{"formula": "SiO₂ on (001) silicon (model 3)", "case": "Si atom (bonded to 3 Si at 2.34 to 2.35 Å; 0.0 Å from the defect's centre; 0.7 Å into the Si from the interface) at a Si dangling bond (backed by three Si, a model of the Pb1 centre) (charge -1; 0.7 Å into the Si from the interface) in a stack", "xc": "PBEsol ΔSCF on HSE06 geometries", "remark": "atoms' shifts narrowly missed their lab check; one small model of the interface; the frozen core made Si's shifts 12% too large in test molecules", "ΔBE(Si 2p) vs. the interior mean of defect-free Si [eV]": -1.45, "Si 2p core-level shift in the initial-state approximation, relative to the average for atoms inside the silicon in the absence of the defect [eV]": -1.50, "final-state shift ΔEFS(Si 2p) from the mean line inside defect-free Si [eV]": 0.05}
{"formula": "silicon", "case": "substitutional nitrogen, charge +1, atom: Si with 1 N at 2.02 Å and 3 Si at 2.41 Å, 2.0 Å from the defect", "xc": "r2SCAN ΔSCF", "remark": "such values missed their lab check; one k-point can split like atoms by about 0.3 eV; the frozen core may make Si's shifts 10 to 20% too large; less sure, as charge may have moved towards the hole", "Si 2p core-level binding energy shift from the defect-free crystal [eV]": 1.45, "final-state term of the Si 2p CLS (referenced to the defect-free bulk) [eV]": -0.03}